DFT results

Crystal, Space group, Functional, Result
orthorhombic NaDyTi2O6, "Pmc21, no. 26", "r²SCAN, of the electrons alone, at long wavelengths", refraction index 2.299; birefringence δ 0.056
Hf3C, P63/mmc, r²SCAN, volume 18 Å³/atom
rhombohedral TlCaF3, "R-3, no. 148", HSE06, computed smallest direct gap 5.73 eV; mass per unit volume 4.75 g/cm³; E_hull (compound itself excluded from the hull) 47 meV/atom
Ca5Ga2As6, Pbam, r²SCAN, high-frequency dielectric constant ε∞ 10.43; lowest zone-centre optical mode frequency 55 cm^-1; highest phonon frequency at Γ with the non-analytical term correction 272 cm^-1
triclinic Zr3Po3Cl14, "P-1, no. 2", HSE06+D3, magnetic moment 0.0 μB/atom
orthorhombic In4S3, "Pnnm, no. 58", r²SCAN, magnetic moment 0.0 μB/atom
rhombohedral Ra3Pb2Se2, "R-3m, no. 166", r²SCAN+rVV10, magnetic moment 0.0 μB/atom
V2SnC MAX phase, P63/mmc, r²SCAN, formation energy per atom -0.4 eV/atom
trigonal In2ZrS4Cl2, "P-3m1, no. 164", "derived from a calculation of effective masses (r²SCAN on HSE06+D3's structure, without spin-orbit coupling)", electron effective mass averaged in the layer plane from r2SCAN 0.58 m_e
tetragonal RbNb4O5F, "P4/mmm, no. 123", r²SCAN, volume 13 Å³/atom
TaVRu2, Fm-3m, r²SCAN, largest atom-resolved magnetic moment 1.57 Bohr magnetons; net magnetization 0.00 T; absolute spin polarisation at the Fermi level 0.0 %; energetic preference for ferromagnetism over the lowest-lying alternative ordering -121.1 meV per magnetic atom
rhombohedral AuSiSb, "R3m, no. 160", r²SCAN, computed Kane parameter Ep for the transition across the lowest direct bandgap 9.50 eV; computed absorption onset relative to the band gap 1.19 eV